DFT results

formula, system, functional, remark, result
P63mc phase of ZnO incorporating 2.6×10²¹ I atoms per cm³ in place of 6.25% of its O atoms, "periodic dopants in charge state q = 0, undoped lattice parameters from r2SCAN, w/o SOC", LAK on r2SCAN geometries, not checked against measurements, "E_V(doped) − E_V(undoped) with the host cores aligned 0.107 eV; unfolded spectral weight of the valence band maximum 65 %; I character of the VBM 15 %; ΔE_CBM (doped minus undoped, host cores aligned) -0.015 eV; spectral weight retained by the conduction band edge 84 %; I share of the CB edge 1.7 %"
"C-doped InAs (F-43m, 6.6×10²⁰ cm⁻³, 3.7% of As sites substituted)", "ordered neutral dopants, r2SCAN+rVV10 lattice parameters of the pristine host, spin-orbit coupling neglected", r²SCAN, not checked against measurements, "E_V(doped) − E_V(undoped) with the host cores aligned 0.027 eV; unfolded spectral weight of the valence band maximum 98 %; C character of the VBM 2.2 %; ΔE_CBM (doped minus undoped, host cores aligned) -0.086 eV; spectral weight retained by the conduction band edge 95 %; C share of the CB edge 3.0 %"
GaAs (F-43m) with Te on 3.12% of the As sites (6.9×10²⁰ cm⁻³), "periodic array of neutral dopants, at the undoped r2SCAN lattice, no spin-orbit coupling", TASK on r2SCAN geometries, not checked against measurements, "E_V(doped) − E_V(undoped) with the host cores aligned -0.057 eV; unfolded spectral weight of the valence band maximum 99 %; Te character of the VBM 2.8 %; ΔE_CBM (doped minus undoped, host cores aligned) -0.047 eV; spectral weight retained by the conduction band edge 97 %; Te share of the CB edge 0.6 %"
InGaZnO4 (R3m) with Sr on 25% of the Zn sites (3.1×10²¹ cm⁻³), "crystal with Ga and Zn in separate layers, periodic array of neutral dopants, at the undoped r2SCAN lattice, no spin-orbit coupling", r²SCAN, not checked against measurements, "E_V(doped) − E_V(undoped) with the host cores aligned -0.265 eV; unfolded spectral weight of the valence band maximum 72 %; Sr character of the VBM 2.0 %; ΔE_CBM (doped minus undoped, host cores aligned) 0.169 eV; spectral weight retained by the conduction band edge 90 %; Sr share of the CB edge 1.2 %"
"In₂O₃ (cubic, Ia-3) with a substitutional Lu content of 9.5×10²⁰/cm³ (3.12% of In lattice sites)", "r2SCAN cell dimensions of the dopant-free crystal, periodic neutral dopants on 6-coordinate sites with O ligands, local point group 2, spin-orbit effects excluded", HSE06 on r2SCAN geometries, "not checked against measurements; another form is close in energy, and other methods may prefer it", "E_V(doped) − E_V(undoped) with the host cores aligned -0.010 eV; unfolded spectral weight of the valence band maximum 97 %; Lu character of the VBM 0.1 %; ΔE_CBM (doped minus undoped, host cores aligned) 0.084 eV; spectral weight retained by the conduction band edge 98 %; Lu share of the CB edge 1.0 %"
GaAs (F-43m) with a substitutional carbon concentration of 1.4×10²¹ cm⁻³ (6.25% of the arsenic sublattice), "periodic dopants in charge state q = 0, undoped lattice parameters from r2SCAN, w/o SOC", TASK on r2SCAN geometries, not checked against measurements, "E_V(doped) − E_V(undoped) with the host cores aligned 0.065 eV; unfolded spectral weight of the valence band maximum 96 %; C character of the VBM 3.6 %; ΔE_CBM (doped minus undoped, host cores aligned) -0.204 eV; spectral weight retained by the conduction band edge 92 %; C share of the CB edge 5.1 %"
InP (F-43m) with a substitutional sulfur concentration of 1.2×10²¹ cm⁻³ (6.25% of the phosphorus sublattice), "ordered neutral dopants, r2SCAN+rVV10 lattice parameters of the pristine host, spin-orbit coupling neglected", LAK on r2SCAN geometries, not checked against measurements, "E_V(doped) − E_V(undoped) with the host cores aligned -0.119 eV; unfolded spectral weight of the valence band maximum 96 %; S character of the VBM 2.2 %; ΔE_CBM (doped minus undoped, host cores aligned) -0.209 eV; spectral weight retained by the conduction band edge 95 %; S share of the CB edge 3.6 %"
"Sn-doped InP (F-43m, 7.3×10²⁰ cm⁻³, 3.7% of In sites substituted)", "ordered neutral dopants, r2SCAN+rVV10 lattice parameters of the pristine host, spin-orbit coupling neglected", LAK on r2SCAN geometries, not checked against measurements; its carriers are neither clearly free nor bound, E_V(doped) − E_V(undoped) with the host cores aligned -0.036 eV; unfolded spectral weight of the valence band maximum 99 %; Sn character of the VBM 0.5 %
heavily doped Ge (Fd-3m) with Al substituting for 1.85% of the host atoms (8.1×10²⁰ cm⁻³), "periodic arrangement of neutral dopant atoms, undoped bulk r2SCAN cell dimensions, without spin-orbit coupling, E_CBM evaluated at L", LAK on r2SCAN geometries, not checked against measurements, "E_V(doped) − E_V(undoped) with the host cores aligned 0.096 eV; unfolded spectral weight of the valence band maximum 97 %; Al character of the VBM 1.8 %; ΔE_CBM (doped minus undoped, host cores aligned) 0.075 eV; spectral weight retained by the conduction band edge 97 %; Al share of the CB edge 0.5 %"
GaN (P63mc) with Mg on 2.78% of the Ga sites (1.2×10²¹ cm⁻³), "periodic array of neutral dopants, at the undoped r2SCAN lattice, no spin-orbit coupling", LAK on r2SCAN geometries, not checked against measurements, "E_V(doped) − E_V(undoped) with the host cores aligned 0.063 eV; unfolded spectral weight of the valence band maximum 93 %; Mg character of the VBM 0.5 %; ΔE_CBM (doped minus undoped, host cores aligned) 0.095 eV; spectral weight retained by the conduction band edge 99 %; Mg share of the CB edge 0.2 %"
SiGe (F-43m) with a substitutional tin concentration of 1.5×10²¹ cm⁻³ (6.25% of the silicon sublattice), "ordered alloy, neutral dopants in a periodic supercell, undoped r2SCAN lattice parameters, without SOC", HSE06 on r2SCAN geometries, not checked against measurements, "E_V(doped) − E_V(undoped) with the host cores aligned 0.062 eV; unfolded spectral weight of the valence band maximum 96 %; Sn character of the VBM 6.0 %; ΔE_CBM (doped minus undoped, host cores aligned) 0.001 eV; spectral weight retained by the conduction band edge 98 %; Sn share of the CB edge 4.2 %"
heavily doped Si (Fd-3m) with Sb substituting for 0.781% of the host atoms (3.9×10²⁰ cm⁻³), "periodic dopants in charge state q = 0, undoped lattice parameters from r2SCAN, w/o SOC", r²SCAN, not checked against measurements, "E_V(doped) − E_V(undoped) with the host cores aligned -0.021 eV; unfolded spectral weight of the valence band maximum 100 %; Sb character of the VBM 1.4 %; ΔE_CBM (doped minus undoped, host cores aligned) -0.034 eV; spectral weight retained by the conduction band edge 99 %; Sb share of the CB edge 2.8 %"
"Ge-doped GaAs (F-43m, 8.1×10²⁰ cm⁻³, 3.7% of As sites substituted)", "periodic dopants in charge state q = 0, undoped lattice parameters from r2SCAN, w/o SOC", HSE06 on r2SCAN geometries, not checked against measurements, "E_V(doped) − E_V(undoped) with the host cores aligned 0.196 eV; unfolded spectral weight of the valence band maximum 90 %; Ge character of the VBM 8.8 %; ΔE_CBM (doped minus undoped, host cores aligned) 0.075 eV; spectral weight retained by the conduction band edge 96 %; Ge share of the CB edge 0.8 %"
P63mc phase of ZnO incorporating 1.2×10²¹ Sn atoms per cm³ in place of 2.78% of its Zn atoms, "periodic dopants in charge state q = 0, undoped lattice parameters from r2SCAN, w/o SOC", HSE06 on r2SCAN geometries, not checked against measurements, E_V(doped) − E_V(undoped) with the host cores aligned -0.020 eV; unfolded spectral weight of the valence band maximum 95 %; Sn character of the VBM 0.1 %
"Se-substituted GaN (P63mc, N-site dopant fraction 2.08%, dopant density 9.2×10²⁰ cm⁻³)", "periodic dopants in charge state q = 0, undoped lattice parameters from r2SCAN, w/o SOC", TASK on r2SCAN geometries, not checked against measurements, "E_V(doped) − E_V(undoped) with the host cores aligned -0.016 eV; unfolded spectral weight of the valence band maximum 98 %; Se character of the VBM 2.0 %; ΔE_CBM (doped minus undoped, host cores aligned) -0.038 eV; spectral weight retained by the conduction band edge 97 %; Se share of the CB edge 0.6 %"
heavily P-doped 4H-SiC (P6_3mc) with 2.08% substitution on the Si sublattice (1.0×10²¹ cm⁻³), "r2SCAN cell dimensions of the dopant-free crystal, periodic neutral dopants, k site 4-fold coordinated by C, local point group 3m, spin-orbit effects excluded", TASK on r2SCAN geometries, "not checked against measurements; another form is close in energy, and other methods may prefer it", "E_V(doped) − E_V(undoped) with the host cores aligned -0.036 eV; unfolded spectral weight of the valence band maximum 99 %; P character of the VBM 0.5 %; ΔE_CBM (doped minus undoped, host cores aligned) -0.065 eV; spectral weight retained by the conduction band edge 99 %; P share of the CB edge 3.4 %"
tetragonal SnO₂ (P42/mnm) with 6.25% of the Sn atoms replaced by Pb (1.7×10²¹ cm⁻³), "periodic dopants in charge state q = 0, undoped lattice parameters from r2SCAN, w/o SOC", TASK on r2SCAN geometries, not checked against measurements, "E_V(doped) − E_V(undoped) with the host cores aligned -0.020 eV; unfolded spectral weight of the valence band maximum 99 %; Pb character of the VBM 0.0 %; ΔE_CBM (doped minus undoped, host cores aligned) -0.276 eV; spectral weight retained by the conduction band edge 91 %; Pb share of the CB edge 14 %"
heavily doped Ge (Fd-3m) with Al substituting for 1.56% of the host atoms (6.8×10²⁰ cm⁻³), "periodic arrangement of neutral dopant atoms, undoped bulk r2SCAN cell dimensions, without spin-orbit coupling, E_CBM evaluated at L", r²SCAN, not checked against measurements, "E_V(doped) − E_V(undoped) with the host cores aligned 0.070 eV; unfolded spectral weight of the valence band maximum 98 %; Al character of the VBM 1.2 %; ΔE_CBM (doped minus undoped, host cores aligned) 0.062 eV; spectral weight retained by the conduction band edge 96 %; Al share of the CB edge 0.5 %"
"Ge-doped GaAs (F-43m, 6.9×10²⁰ cm⁻³, 3.12% of As sites substituted)", "periodic dopants in charge state q = 0, undoped lattice parameters from r2SCAN, w/o SOC", TASK on r2SCAN geometries, not checked against measurements, "E_V(doped) − E_V(undoped) with the host cores aligned 0.135 eV; unfolded spectral weight of the valence band maximum 95 %; Ge character of the VBM 6.2 %; ΔE_CBM (doped minus undoped, host cores aligned) 0.068 eV; spectral weight retained by the conduction band edge 95 %; Ge share of the CB edge 0.7 %"
InGaZnO₄ in the R3m structure with 11.1% Ge occupancy of the Zn positions (dopant density 1.4×10²¹ cm⁻³), "layered Ga/Zn ordering, periodically repeated neutral impurities, r2SCAN lattice of the pure host crystal, spin-orbit coupling not included", r²SCAN, not checked against measurements, "E_V(doped) − E_V(undoped) with the host cores aligned -0.165 eV; unfolded spectral weight of the valence band maximum 71 %; Ge character of the VBM 0.1 %; ΔE_CBM (doped minus undoped, host cores aligned) -0.191 eV; spectral weight retained by the conduction band edge 97 %; Ge share of the CB edge 2.2 %"
SiGe (F-43m) with a substitutional aluminum concentration of 1.5×10²¹ cm⁻³ (6.25% of the silicon sublattice), "ordered alloy, neutral dopants in a periodic supercell, undoped r2SCAN lattice parameters, without SOC", TASK on r2SCAN geometries, not checked against measurements, "E_V(doped) − E_V(undoped) with the host cores aligned 0.176 eV; unfolded spectral weight of the valence band maximum 96 %; Al character of the VBM 2.9 %; ΔE_CBM (doped minus undoped, host cores aligned) 0.104 eV; spectral weight retained by the conduction band edge 98 %; Al share of the CB edge 1.6 %"
"3C-SiC:Sb (F-43m, 0.926% of C sites, [Sb] = 4.5×10²⁰ cm⁻³)", "periodic dopants in charge state q = 0, undoped lattice parameters from r2SCAN, w/o SOC", LAK on r2SCAN geometries, not checked against measurements, "E_V(doped) − E_V(undoped) with the host cores aligned 0.175 eV; unfolded spectral weight of the valence band maximum 50 %; Sb character of the VBM 19 %; ΔE_CBM (doped minus undoped, host cores aligned) -0.070 eV; spectral weight retained by the conduction band edge 98 %; Sb share of the CB edge 1.8 %"
"Sn-doped SiGe (F-43m, 2.2×10²⁰ cm⁻³, 0.926% of Si sites substituted)", "ordered alloy, neutral dopants in a periodic supercell, undoped r2SCAN lattice parameters, without SOC", r²SCAN, not checked against measurements, "E_V(doped) − E_V(undoped) with the host cores aligned 0.009 eV; unfolded spectral weight of the valence band maximum 99 %; Sn character of the VBM 1.0 %; ΔE_CBM (doped minus undoped, host cores aligned) 0.001 eV; spectral weight retained by the conduction band edge 100 %; Sn share of the CB edge 0.6 %"
"Si-doped GaAs (F-43m, 8.1×10²⁰ cm⁻³, 3.7% of As sites substituted)", "periodic dopants in charge state q = 0, undoped lattice parameters from r2SCAN, w/o SOC", TASK on r2SCAN geometries, not checked against measurements, "E_V(doped) − E_V(undoped) with the host cores aligned 0.141 eV; unfolded spectral weight of the valence band maximum 94 %; Si character of the VBM 5.1 %; ΔE_CBM (doped minus undoped, host cores aligned) 0.092 eV; spectral weight retained by the conduction band edge 93 %; Si share of the CB edge 0.4 %"